{"compound": "trigonal ordered ZnSe0.5Te0.5(11-20) surface", "space_group": "P3m1, no. 156", "system": "t_film = 4.1 Å", "method": "PBE+D3", "EA [eV]": 3.01}
{"compound": "trigonal manganese(II) telluride", "space_group": "P-3m1, no. 164", "system": "neutral interstitial Te, 36-atom simulation cell", "method": "HSE03", "net spin magnetization integrated over the cell [μB]": 0.652, "maximum site-projected spin moment [μB]": 4.330}
{"compound": "orthorhombic IrSbTe", "space_group": "Pca2_1, no. 29", "method": "DFT (LDA)", "computed band gap [eV]": 0.41}
{"compound": "brookite titania(010) surface", "space_group": "Pbca, no. 61", "system": "t_film = 4.6 Å", "method": "DFT-r2SCAN", "ionization energy [eV]": 8.48, "experiment": "TiO2 (anatase, I41/amd): ionisation energy 7.3 eV (valence band maximum relative to vacuum)"}
{"compound": "orthorhombic Co3NiB2", "space_group": "Fmm2, no. 42", "method": "PET-OMat-S (machine-learned potential)", "K0 [GPa]": 260}
{"compound": "3R-copper indium oxide(10-10) surface", "system": "t_film = 6.8 Å", "method": "DFT-r2SCAN", "work function Φ [eV]": 5.84}
{"compound": "rhombohedral ordered Mg0.75Cd0.25S", "space_group": "R3m, no. 160", "system": "In-for-Cd substitution, -1.5% (111) epitaxial strain, dopant fraction 1/4", "method": "DFT-PBEsol", "cell length a [angstrom]": 7.929, "c-axis length [angstrom]": 10.09, "⟨d⟩ from the doped site to its 4 NNs [angstrom]": 2.623, "relative change in volume per atom [%]": 0.952}
{"compound": "TaW3", "space_group": "Fm-3m", "method": "rSCAN", "V/N [Å3/atom]": 16.3}
{"compound": "trigonal PtOSe", "space_group": "P3m1, no. 156", "method": "rVV10", "K0 [GPa]": 86}
{"compound": "tetragonal Co2HfSi2", "space_group": "I4/mmm, no. 139", "method": "DFT-PBEsol", "formation energy [eV/atom]": -0.84}
{"compound": "monoclinic LiCuO2(100) surface", "space_group": "C2/m, no. 12", "system": "t_film = 7.5 Å", "method": "WC", "ionization energy [eV]": 5.88}
{"compound": "tetragonal rutile vanadium dioxide(100) surface", "system": "t_film = 9.1 Å", "method": "DFT-PBEsol", "D(E) averaged from about 0.2 eV below to about 0.2 eV above EF [states/eV per atom]": 0.421, "spin polarisation of the electronic states near the Fermi level [%]": 88.13, "maximum site-projected spin moment [μB]": 0.968}
{"compound": "Na2Se2S", "space_group": "Cmc21", "method": "DFT-r2SCAN", "formation energy [eV/atom]": -0.77}
{"compound": "L1₀-ordered AuAg(110) surface", "system": "t_film = 12.3 Å", "method": "DFT-PBE", "work function Φ [eV]": 4.59}
{"compound": "tetragonal Rb2TeBr5Cl", "space_group": "I4mm, no. 107", "method": "DFT (LDA)", "ε∞ (isotropic average)": 4.661, "n_avg (long-wavelength limit, mean over directions)": 2.159}
{"compound": "tetragonal BaCu2As2(101) surface", "space_group": "I4/mmm, no. 139", "system": "t_film = 3.9 Å", "method": "DFT-PBEsol", "D(E) averaged from about 0.2 eV below to about 0.2 eV above EF [states/eV per atom]": 0.367}
{"compound": "trigonal In2AlSb3", "space_group": "P3m1, no. 156", "method": "DFT-PBE", "computed ε(lowest unoccupied) − ε(highest occupied) [eV]": 0.110}
{"compound": "murashkoite (iron monophosphide)", "system": "(100) surface plane, t_film = 5.1 Å", "method": "DFT-PBEsol", "remark": "not the ground state", "D(E) averaged from about 0.2 eV below to about 0.2 eV above EF [states/eV per atom]": 0.703, "spin polarisation of the electronic states near the Fermi level [%]": -25.72, "maximum site-projected spin moment [μB]": 1.274}
{"compound": "monoclinic Al2B3N5(100) surface", "space_group": "C2, no. 5", "system": "t_film = 6.3 Å", "method": "HSE06@PBE", "ionization energy [eV]": 6.62}
{"compound": "monoclinic Ta2NbW3", "space_group": "Pm, no. 6", "method": "revPBE", "D(E) averaged from about 0.4 eV below to about 0.4 eV above EF [states/eV per atom]": 0.691}
{"compound": "tetragonal ordered Hf0.5Ti0.5O2(110) surface", "space_group": "I4_1/amd, no. 141", "system": "t_film = 9.6 Å", "method": "DFT-PBE", "computed smallest direct gap [eV]": 3.107}
{"compound": "As4P3I3", "system": "sheet", "method": "DFT-PBE", "remark": "doubtful", "EA [eV]": 4.97}
{"compound": "orthorhombic Zn2CdS3", "space_group": "Cmc2_1, no. 36", "method": "Stillinger-Weber (force field)", "V/N [Å3/atom]": 21.3}
{"compound": "3R-molybdenum diselenide", "method": "PET-OMat-S+D3(BJ) (machine-learned potential)", "formation energy [eV/atom]": -0.68, "experiment": "MoSe2 (P63/mmc): formation enthalpy -234.4 kJ/mol (298 K, fluorine combustion calorimetry)"}